When a Cd dopant on an In site (Cd_In) (site 2 of 3) in In5Ag2 (space group I4/mmm) (1 of 25 replaced) is calculated with r2SCAN, the doped-site bond distance d_avg, averaged over the 13 nearest neighbours is 3.199 Å and the change in average atomic volume is -0.533 %.
When a Cd dopant on a Sr site (Cd_Sr) in Cu2SrO3 (space group Cmmm) (1 of 6 replaced) is calculated with PBEsol, the mean density of states in a window of roughly ±0.4 eV centred on EF is 0.310 states/eV per atom.
We ran PBEsol on the (1 0 1) facet of PtCr (space group P4/mmm) (13.0 Å thick film) (remark: not the ground state; doubtful) and found that its mean density of states in a window of roughly ±0.2 eV centred on EF is 1.079 states/eV per atom.
We ran SevenNet-0 (machine-learned potential) on Sn3PdSr2 (space group Fmmm) and found that its Hill shear modulus is 10.03 GPa, its VRH Young's modulus is 27.78 GPa and its Hill-averaged Poisson ratio is 0.385.
We ran PBEsol on the (1 1 0) facet of Zn3NiZr4 (space group P4/mmm) (6.9 Å thick film) and found that its surface formation energy is 1.80 J m-2.
When neutral antisite Ti on the Mo sublattice (Ti_Mo) (site 1 of 3) in Mo3TiZr2N6 (space group P312) (36-site supercell) is calculated with r2SCAN, the mean density of states in a window of roughly ±0.4 eV centred on EF is 0.327 states/eV per atom.
When Zn2Tl12Ba7S14 (space group P1) (near pair) is calculated with HSE06 (remark: doubtful: it includes the strain energy of another functional's geometry), the pair interaction energy (negative = attractive) is -0.705 eV.
We ran HSE06 on the (0 1 0) facet of Ba2SiO2S2 (space group P21/m) (12.1 Å thick film) and found that its IP is 5.97 eV.
We ran HSE06 on a neutral vacancy on the Pt sublattice (V_Pt) in Cu3Pt2 (space group C2/m) (30-site supercell, μ_Pt at the Pt-rich limit) (remark: doubtful: it includes the strain energy of another functional's geometry) and found that its formation enthalpy is 1.20 eV.
When neutral antisite Ti on the Pt sublattice (Ti_Pt) in AlCuPtTi (space group F-43m) (32-site supercell) is calculated with PBEsol, the mean density of states in a window of roughly ±0.4 eV centred on EF is 0.652 states/eV per atom.
When TiZrRb4Sb4 (space group I222) is calculated with r²SCAN50, the calculated bandgap is 2.72 eV.
When the (1 1 1) facet of WNb (space group Fd-3m) (18.5 Å thick film) is calculated with HSE06, the mean density of states in a window of roughly ±0.2 eV centred on EF is 0.637 states/eV per atom.
When a (100) film of MgHfBi (about 11 Å thick ({110} on the underlying tetragonal axes), with Cd for the outermost Mg) is calculated with LDA, the mean density of states in a window of roughly ±0.2 eV centred on EF is 0.437 states/eV per atom.
When Sb substituting for Sn (next to 3 S and 3 Se) in Sn3PtS4Se4 (space group Pm) (1 in 6) is calculated with LDA (remark: doubtful: it includes the strain energy of another functional's geometry), the substitution energy is 1.03 eV.
We ran HSE06 on the (1 0 0) facet of RhSr2BaO5 (space group Immm) (5.7 Å thick film) and found that its max. atomic spin moment ms is 1.445 μ_B.
When Co5Rh3Ir2 (space group P3m1) is calculated with LDA (VWN), the mean density of states in a window of roughly ±0.4 eV centred on EF is 1.245 states/eV per atom, the spin polarization P close to the Fermi level is -6.54 % and the max. atomic spin moment ms is 1.724 μ_B.
When YNiBi (space group I-4m2) (under +2% of biaxial strain in the (001) plane) is calculated with PBEsol, the calculated occupied-unoccupied gap is 0.073 eV.
We ran r2SCAN on a La dopant on an Y site (La_Y) (site 2 of 2) in BiY3Te2 (space group C2/m) (1 of 15 replaced) and found that its mean density of states in a window of roughly ±0.4 eV centred on EF is 0.460 states/eV per atom.
When YAlO3 (space group Imma) is calculated with vdW-DF-cx (remark: doubtful: it includes the strain energy of another functional's geometry), the formation energy from the elements is -3.67 eV atom⁻¹. Measurements on YAlO3 (perovskite, Pnma) find a formation enthalpy of -1813.4 kJ/mol, or -3.7589 eV/atom (298 K).
We ran LDA on Cd substituting for In in InNbO4 (space group P2/c) (1 in 4) and found that its calculated widest DOS gap near the Fermi level EF is 3.177 eV and its calculated occupied-unoccupied gap is 0.000 eV.
We ran HSE06 on the (1 1 0) facet of Pt3RhNb4 (space group P4/mmm) (9.9 Å thick film) and found that its calculated bandgap is 0.00 eV.
When the (1 0 0) facet of Sc2Te3 (space group Fddd) (4.1 Å thick film) is calculated with PBEsol, the calculated Eg (direct) is 0.634 eV.
When Ag2AuSr (space group R3m) is calculated with PET-OMat-S (machine-learned potential), the volume is 25.2 Å³ per atom.
We ran PET-OMAD-S (machine-learned potential) on W2La3N6 (space group I4/mmm) (remark: doubtful: the cell is unstable against strain in DFT) and found that its Hill shear modulus is 61.71 GPa, its VRH Young's modulus is 165.0 GPa, its elastic stiffness constant C11 is 325.0 GPa, its elastic stiffness constant C12 is 147.7 GPa, its elastic stiffness constant C13 is 87.42 GPa and its elastic stiffness constant C33 is 251.2 GPa.
When the (0 1 0) facet of NiCo4Ru (space group Amm2) (5.0 Å thick film) is calculated with r2SCAN (remark: doubtful), the surface formation energy is 2.45 J m-2.
We ran HSE06 on LiK5Sb2 (space group R-3m) (remark: doubtful: it includes the strain energy of another functional's geometry) and found that its formation energy from the elements is -0.49 eV atom⁻¹.
When the (0 0 1) facet of Ru6TaHf5 (space group Immm) (6.8 Å thick film) is calculated with PBEsol, the surface formation energy is 2.40 J m-2.
When a freestanding sheet of BiSnSbTe4 (space group P2/m) (N = 2 layers) is calculated with rVV10, the EA is 4.58 eV.
When As substituting for Se in CuGePSe (space group R3m) (1 in 13) is calculated with r2SCAN, the substitution energy is 0.96 eV.
We ran rMS-RPBEl on the (0 1 0) facet of Co2La2Mg (space group Immm) (8.6 Å thick film) and found that its work function is 3.04 eV.
We ran r2SCAN on a Pb dopant on a Sn site (Pb_Sn) (site 1 of 7) in Sn7Ge6Si3 (space group Pm) (1 of 14 replaced) and found that its lattice parameter along the a axis is 5.965 Å, its b is 4.259 Å, its c lattice constant is 17.24 Å, its doped-site bond distance d_avg, averaged over the 4 nearest neighbours is 2.691 Å and its change in average atomic volume is 0.635 %.
When a neutral vacancy on the Lu sublattice (V_Lu) (11-fold site) in Lu4B3C4 (space group P2/m) (44-atom simulation cell, with respect to the elemental phases) is calculated with PBEsol, the formation enthalpy is 6.42 eV.